{"formula": "K₃Rb₂CsF₆", "sg": "C2/m", "xc": "r2SCAN + SOC", "valence-band spin-splitting energy [meV]": 0.00, "linear spin-splitting coefficient for holes [eV Å]": 0.00, "conduction-band spin splitting Δ_c [meV]": 0.00, "linear spin-splitting coefficient of the conduction band [eV Å]": 0.00}
{"formula": "C₁₅H₁₇F₂NO", "sg": "P-1", "xc": "r2SCAN + SOC", "valence-band spin-splitting energy [meV]": 0.00, "linear spin-splitting coefficient for holes [eV Å]": 0.00, "conduction-band spin splitting Δ_c [meV]": 0.00, "linear spin-splitting coefficient of the conduction band [eV Å]": 0.00}
{"formula": "MgB₂C₂", "sg": "Cmce", "xc": "r2SCAN + SOC", "valence-band spin-splitting energy [meV]": 0.00, "linear spin-splitting coefficient for holes [eV Å]": 0.00, "conduction-band spin splitting Δ_c [meV]": 0.00, "linear spin-splitting coefficient of the conduction band [eV Å]": 0.00}
{"formula": "As2Se2S", "sg": "C2/m", "xc": "r2SCAN + SOC", "valence-band spin-splitting energy [meV]": 0.00, "linear spin-splitting coefficient for holes [eV Å]": 0.00, "conduction-band spin splitting Δ_c [meV]": 0.00, "linear spin-splitting coefficient of the conduction band [eV Å]": 0.00}